DFT results

- bare (111)-oriented rhodium surface, surface Rh atom (bonded to H and 9 Rh, and to Si of the adsorbate; 0.1 Å above the adsorbate-free surface's top heavy atom) beside reacted SiH2 (split into SiH (on Rh) and H (on Rh)), areal coverage of 1.01 per square nanometer: r2SCAN+rVV10 (remark: other products may be lower) length of the Rh–H bond 1.79 Å, shortest Rh-Rh bond distance 2.68 Å, max. Rh-Rh bond distance 2.78 Å, bond length between surface Rh and adsorbate Si 2.29 Å